DFT results

dissociation of adsorbed CH3C into CH2C* and H* on Si-terminated t-WSi2(112) (tetragonal) | rev-vdW-DF2 (remark: this method missed its lab check) | forward barrier E_a,fwd, referenced to the adsorbed reactant: 1.28 eV
charge-compensated Y/Si co-doped polar orthorhombic HfO2 (Pca2_1) with Y on 12.5% and Si on 6.25% of cation sites and vacancies on 3.12% of O sites, zero external stress, single Hf26Y4Si2O62 SQS cell, concerted ferroelectric switching by O migration across the cation layers via Pbcm | r2SCAN+rVV10 (remark: not checked against measurements; the polar phase is strongly distorted) | ferroelectric switching energy barrier: 189.3 meV per formula unit | energy of the switched state relative to the initial state, with the dopant sites unchanged: 32.9 meV per formula unit | half the switched polarization along c: 74.9 μC/cm²
gas-phase TiCl4 + Zn(C2H5)2 ligand-exchange product complex before dissociation into Ti(C2H5)Cl3 and Zn(C2H5)Cl, multiplicity = 1 | PBE0-D3(BJ)//ωB97X-D3(BJ) (remark: not checked against measurements) | enthalpy at 298 K with respect to the infinitely separated reactants: -65.8 kJ mol⁻¹
a-InGaZnO4 at a low density of 5.53 g/cm³, O atom (bonded to 2 Ga and 2 Zn; 3.84 Å from the defect) at an O vacancy (charge +2; the missing O was bonded to 1 In, 2 Ga and 1 Zn; nearest metals Ga at 2.1 Å, Ga at 2.2 Å, In at 2.5 Å, Zn at 2.8 Å and Ga at 3.7 Å) | LAK on r2SCAN geometries (remark: such values missed their lab check; a learned potential made the glass) | C_Q (e²qQ/h) of ¹⁷O: -3.16 MHz